Simulation summary

r2SCAN with semicore states run on amorphous Ga-Zn oxide (Ga:Zn = 5:1), O atom (bonded to 2 Ga and 1 Zn at 1.83 to 2.00 Å) (the higher in coupling of 2 such), defect-free, quenched sample 5 (remark: such values missed their lab check; a learned potential made the glass) finished: NQCC C_Q for ¹⁷O = 6.32 MHz
HSE06 on r2SCAN geometries run on amorphous In-Ga-Zn oxide (In:Ga:Zn = 1:4:1), O atom (bonded to 3 Ga; 3.66 Å from the defect) at interstitial H (charge +1; as a hydroxyl; nearest metals Ga at 2.4 Å, Ga at 2.4 Å, Ga at 2.8 Å, Zn at 2.9 Å and Ga at 3.0 Å) (remark: such values missed their lab check; a learned potential made the glass) finished: NQCC C_Q for ¹⁷O = 5.27 MHz
DFT-r2SCAN run on amorphous In-Ga-Zn oxide (In:Ga:Zn = 3:2:1), O atom (bonded to 1 In and 2 Ga; 3.01 Å from the defect) at an O vacancy (charge 0; the missing O was bonded to 1 In, 2 Ga and 1 Zn; nearest metals In at 1.6 Å, Ga at 1.6 Å, Ga at 2.7 Å, Zn at 3.1 Å and Ga at 3.2 Å) (remark: such values missed their lab check; a learned potential made the glass; the structure isn't a minimum in HSE06) finished: NQCC C_Q for ¹⁷O = -3.53 MHz, EFG tensor asymmetry = 0.84
DFT-r2SCAN run on amorphous In-Ga-O with In:Ga = 1:5, O atom (bonded to 1 In and 2 Ga; 3.07 Å from the defect) at an O vacancy (charge 0; the missing O was bonded to 3 Ga; nearest metals Ga at 1.7 Å, Ga at 2.2 Å, Ga at 2.2 Å, Ga at 3.4 Å and Ga at 3.5 Å) (remark: such values missed their lab check; a learned potential made the glass; includes a lasting rearrangement of the glass) finished: NQCC C_Q for ¹⁷O = 4.45 MHz, EFG tensor asymmetry = 0.21